{"compound": "Co2Ni2ZnSi5", "space_group": "P-3m1", "method": "GGA-PBEsol", "magnetization M [Bohr magnetons per atom]": 0.0}
{"compound": "Sm2IrO6", "space_group": "I41/a", "method": "r²SCAN", "remark": "4f moments left out", "magnetization M [Bohr magnetons per atom]": 0.0}
{"compound": "BiRh2AsTe2", "space_group": "P21", "method": "r2SCAN+rVV10", "magnetization M [Bohr magnetons per atom]": 0.0}
{"compound": "RbScO2", "space_group": "P63/mmc", "method": "r2SCAN+rVV10", "magnetization M [Bohr magnetons per atom]": 0.0}
{"compound": "Cd4SnGe2SiAs8", "space_group": "P1", "method": "r2SCAN+rVV10", "magnetization M [Bohr magnetons per atom]": 0.0}
{"compound": "Ti5HgB8", "space_group": "Pmmm", "method": "r²SCAN", "magnetization M [Bohr magnetons per atom]": 0.0}
{"compound": "Fe9Ga2Ge3Te8", "space_group": "P3m1", "method": "r²SCAN", "remark": "the magnetic order is undecided", "magnetization M [Bohr magnetons per atom]": 0.7}
{"compound": "Cs2NpO4", "space_group": "I4/mmm", "method": "r2SCAN+U", "magnetization M [Bohr magnetons per atom]": 0.0}
{"compound": "MgHfPt2Sb2", "space_group": "I-42d", "method": "r²SCAN", "magnetization M [Bohr magnetons per atom]": 0.0}
{"compound": "Li6Cu2ZnGe3", "space_group": "Imm2", "method": "r2SCAN+rVV10", "magnetization M [Bohr magnetons per atom]": 0.0}
{"compound": "InGa2N3", "space_group": "Cmc21", "method": "r²SCAN", "magnetization M [Bohr magnetons per atom]": 0.0}
{"compound": "MgAl4Ti5N10", "space_group": "P3m1", "method": "r²SCAN", "magnetization M [Bohr magnetons per atom]": 0.0}
{"compound": "trimanganese silicide", "space_group": "Pm-3m", "method": "r²SCAN", "magnetization M [Bohr magnetons per atom]": 0.4}
{"compound": "LiThSb2", "space_group": "I4/mmm", "method": "optB86b-vdW", "magnetization M [Bohr magnetons per atom]": 0.0}
{"compound": "CsRbInSb2", "space_group": "Pnma", "method": "r2SCAN+rVV10", "magnetization M [Bohr magnetons per atom]": 0.0}
{"compound": "Rb2ZrTe3", "space_group": "P21/c", "method": "r²SCAN", "magnetization M [Bohr magnetons per atom]": 0.0}
{"compound": "ZnIn4Bi2", "space_group": "I4/mmm", "method": "r²SCAN", "magnetization M [Bohr magnetons per atom]": 0.0}
{"compound": "PdPtBe4", "space_group": "P4/mmm", "method": "r²SCAN", "magnetization M [Bohr magnetons per atom]": 0.0}
{"compound": "YCoN", "space_group": "P42/mmc", "method": "r²SCAN", "magnetization M [Bohr magnetons per atom]": 0.4}
{"compound": "NaAgCu2O4", "space_group": "C2/m", "method": "HSE", "magnetization M [Bohr magnetons per atom]": 0.0}
{"compound": "Zn2Mo3O8", "space_group": "P63mc", "method": "r²SCAN", "magnetization M [Bohr magnetons per atom]": 0.0}
{"compound": "InSb3S6", "space_group": "Cmc21", "method": "HSE06+D3", "magnetization M [Bohr magnetons per atom]": 0.0}
{"compound": "BaSr3In5Ga3Ge15", "space_group": "R3", "method": "r2SCAN+rVV10", "magnetization M [Bohr magnetons per atom]": 0.0}
{"compound": "HfZrBe4", "space_group": "P6/mmm", "method": "GGA-PBEsol", "magnetization M [Bohr magnetons per atom]": 0.0}